DFT results

crystal  symmetry  method  result
SiSSe  P222₁, #17  rev-vdW-DF2  V/N 23 Å³ per atom
Nb₃Al₂Mo₄ intermetallic  P3̄m1, #164  PBEsol  V/N 16 Å³ per atom
MgTaOs2  P4/mmm  PBEsol  minimum optical phonon frequency ω_min at the Γ point (imaginary modes negative) 112.0 1/cm; optical reflectance for 589 nm light 51.84 %; refractive index at 589 nm 4.733; 589 nm extinction coefficient 2.538; refractive index at 193 nm 1.457; 193 nm extinction coefficient 2.873
Ti₃Nb₃Ge₂Si  P6̄2m, #189  SevenNet-0 (machine-learned potential)  minimum optical phonon frequency ω_min at the Γ point (imaginary modes negative) 94.18 1/cm